First-principles data

With LDA, we obtain for a neutral Sr vacancy in Sr2TlSbO6 (R-3) (30-atom cell, from the pure elements) (remark: doubtful: it includes the strain energy of another functional's geometry) an energy of formation of 9.90 eV.
With BEEF-vdW, we obtain for a neutral Ca-on-Ba antisite (Ca_Ba) (site 1 of 4) in Ba9SrCa2 (P4/mmm, tetragonal) (24-atom cell, from the pure elements) (remark: doubtful: it includes the strain energy of another functional's geometry) an energy of formation of 0.16 eV.
Calculations on a neutral N vacancy (V_N) (site 2 of 4) in Hf3Zr5N8 (P-1, triclinic) (32-atom cell, from the pure elements) with PET-MAD-S 1.6 (machine-learned potential) yield an energy of formation of 3.22 eV.
Calculations on a neutral W-on-Ta antisite (W_Ta) (site 3 of 3) in Ta5WAl2C4 (P-3m1, trigonal) (48-atom cell, from the pure elements) with PBEsol yield an energy of formation of 1.75 eV.